DFT results

Compound & Case & Method & PBEsol n-SBH for a contact to SrTiO$_{3}$(001) with HSE06 band-edge positions [eV] & Hole barrier height of the Schottky contact to SrTiO$_{3}$(001) (PBEsol, band edges from HSE06) [eV] \\
\hline
B1 CdO & partner: SrTiO3(001) & PBEsol with HSE06's edges & 2.33 & 1.03 \\